First-principles data

Task: estimate the r²SCAN result for dissolved Hf in Nb4N3 (I4/mmm) (rich limits set by the pure elements or spontaneous vacancies, ignoring other compounds) (remark: this method missed its lab check).
Answer: Q (V_Nb mechanism, equilibrium, Nb-rich, from the most stable site) 5.59 eV and activation energy for Nb-vacancy-mediated diffusion at equilibrium under N-rich conditions, referenced to the most stable site 3.96 eV